[OFR2] AgNaK₂O₂ (#115): alloy formation enthalpy from the P4/nmm parent compounds KNaO and KAgO = 2.651 meV atom⁻¹